Calculated properties

According to r2SCAN+rVV10 with HSE06 band edges, Al (111) on SiC (112̄0) (4H structure) has a Schottky barrier to the conduction band of 1.66 eV. In experiments on Al on SiC, the Schottky barrier for electrons is 1.3 eV (300 K, n-type; average where reported values spread).